| formula | system | functional | remark | result |
|---|---|---|---|---|
| reconstructed amorphous SiO2 surface with free OH, with 0.7 HF/nm² added | recoil ejection of SiF(OH) from the surface, 18.65 eV of recoil energy imparted along the outward normal to the entire SiF(OH) moiety, attached via 2 Si–O bonds with its Si lying 1.39 Å beneath the topmost atom, 1.45 nm² simulation cell, 0 K, single run | r2SCAN molecular dynamics | a learned potential made the glass | angle of its flight from the normal (as the SiFO(OH) comes clear) 38 degrees; kinetic energy of its lateral motion (as the SiFO(OH) comes clear) 0.43 eV; kinetic energy of its rotation and vibration (as the SiFO(OH) comes clear) 2.18 eV; kinetic energy of the slab (as the SiFO(OH) comes clear) 1.95 eV; largest displacement in the slab (as the SiFO(OH) comes clear) 1.47 Å |
| (-111) surface of monoclinic HfO2, originally clean, then F-substituted (O replaced by 2 F, 5.3 per nm²) | recoil ejection of HfF4 from the surface, 15.76 eV outward normal kick, whole HfF4 moiety with shared ligands, anchored by 3 Hf-O, 1 Hf-F and 4 F-Hf bonds, Hf 1.86 Å below the highest atom, 1.31 nm² cell, 0 K, 1 trajectory | r2SCAN molecular dynamics | may be off, as the trajectory didn't conserve energy well | angle of its flight from the normal (as the HfF3 comes clear) 30 degrees; kinetic energy of its lateral motion (as the HfF3 comes clear) 0.50 eV; kinetic energy of its rotation and vibration (as the HfF3 comes clear) 0.76 eV; kinetic energy of the slab (as the HfF3 comes clear) 2.31 eV; largest displacement in the slab (as the HfF3 comes clear) 2.09 Å |
| rearranged form of amorphous Al2O3 with F, then modified (O replaced by 2 F: 5.4 per nm²) | recoil ejection of AlF from the surface, 13.33 eV outward normal kick, whole AlF moiety with shared ligands, anchored by 1 Al-O, 3 Al-F and 1 F-Al bonds, Al 2.14 Å below the highest atom, 1.11 nm² cell, 0 K, 1 trajectory | r2SCAN molecular dynamics | a learned potential made the glass | angle of its flight from the normal (as the AlF3 comes clear) 52 degrees; kinetic energy of its lateral motion (as the AlF3 comes clear) 0.89 eV; kinetic energy of its rotation and vibration (as the AlF3 comes clear) 1.68 eV; kinetic energy of the slab (as the AlF3 comes clear) 3.00 eV; largest displacement in the slab (as the AlF3 comes clear) 2.12 Å |
| initially clean W(110) with 4.7 O atoms added per nm² | recoil ejection of WO2 from the surface, collective kick of the WO2 unit (shared ligands in) along the surface normal, outward, 10 W–W and 4 O–W bonds to the surface, W at −1.15 Å relative to the highest atom, 0.85 nm² cell, 0 K, one 14.04 eV trajectory | r2SCAN molecular dynamics | - | angle of its flight from the normal (as the W comes clear) 51 degrees; kinetic energy of its lateral motion (as the W comes clear) 0.49 eV; kinetic energy of the slab (as the W comes clear) 1.59 eV; largest displacement in the slab (as the W comes clear) 0.88 Å |